Simulation summary

F diffusion along the Σ17 (530)[001] symmetric tilt grain boundary in bcc W by r²SCAN (remark: this method missed its lab check) -> energy difference between substitutional F and the most stable state of F there 0.00 eV, relative energy of interstitial F, referenced to the most stable F state there 0.04 eV
F diffusion along the Σ5 twist grain boundary on the (001) plane of fcc Rh by PBEsol (remark: the same calculation in r2SCAN missed its lab check) -> energy difference between substitutional F and the most stable state of F there 0.00 eV, energy of the F–vacancy complex on Rh sites above the most stable F configuration there 0.85 eV, relative energy of interstitial F, referenced to the most stable F state there 0.62 eV
F diffusion along the Σ9 (114)[1-10] symmetric tilt grain boundary in fcc Ir by r²SCAN (remark: this method missed its lab check) -> energy difference between substitutional F and the most stable state of F there 0.00 eV, energy of the F–vacancy complex on Ir sites above the most stable F configuration there 0.52 eV, relative energy of interstitial F, referenced to the most stable F state there 0.69 eV
F transport along the coincidence interface of Rh(111) with β-Si₃N₄(0001), lattices matched 25:3 by surface cells, in-plane rotation 30°, Si₃N₄ lattice strained to fit by 2% and 2% by PBEsol (remark: the same calculation in r2SCAN missed its lab check; an idealized interface) -> energy difference between substitutional F and the most stable state of F there 0.01 eV, energy of the F–vacancy complex on Rh sites above the most stable F configuration there 0.18 eV
F diffusion along the coincidence interface of Rh(111) with Si-terminated 3C-SiC(111), lattices matched 4:3 by surface cells, in-plane rotation 30°, SiC lattice strained to fit by 0.7% and 0.7% by PBEsol (remark: the same calculation in r2SCAN missed its lab check; an idealized interface) -> energy difference between substitutional F and the most stable state of F there 0.00 eV, energy of the F–vacancy complex on Rh sites above the most stable F configuration there 0.46 eV, relative energy of interstitial F, referenced to the most stable F state there 1.37 eV
F diffusion along the coincidence-site-lattice interface between Cu(111) and N-terminated WC-structured TaN(0001), lattices matched 4:3 by surface cells, in-plane rotation 30°, TaN lattice strained to fit by -0.6% and -0.6% by r²SCAN (remark: this method missed its lab check; an idealized interface) -> energy difference between substitutional F and the most stable state of F there 0.00 eV, energy of the F–vacancy complex on Cu sites above the most stable F configuration there 0.31 eV